First-principles data

DD-PBE0 on HSE06 geometries predicts that Al-site Mn in wurtzite AlN in P63mc (charge 0, spin 2, about C3v symmetry, nucleus: Al with 4 N at 1.88 to 1.91 Å, 3.09 Å from the atom with the most spin, mean of 3 alike) (remark: the isotropic part lacks core polarization) has a ²⁷Al Fermi contact coupling A_iso of 5.46 MHz and a b(²⁷Al) = (A_∥ − A_iso)/2 of 0.78 MHz.
r²SCAN on HSE06 geometries gives Ca on Al's site next to F on O's site in alpha-Al2O3 in R-3c (charge +2, spin 1, about C1 symmetry, nucleus: Al with 6 O at 1.80 to 2.04 Å, 6.44 Å from the atom with the most spin) (remark: the isotropic part lacks core polarization) a ²⁷Al Fermi contact coupling A_iso of -6.78 MHz and a b(²⁷Al) = (A_∥ − A_iso)/2 of -0.32 MHz.